Calculated properties

Formula & Method & Breakdown voltage [V] & Log10 of the tunnelling current at breakdown [A/cm²] & Electrons' drift velocity at breakdown [10⁷ cm/s] & Field at which holes ionise 10⁴ times per cm [MV/cm] \\
\hline
0.8-µm-thick Ga$_{4}$P$_{3}$Sb doped at 1×10¹⁶ cm⁻³ & VASP (PBE) & 19.7 & 1.77 & 0.657 & 0.244 \\